1. PtSn3S7Te (space group R3m): LC-ωPBE calculated direct band gap 5.525 eV
2. Rb3SbO4 (space group Imm2): GGA-PBEsol calculated direct band gap 2.401 eV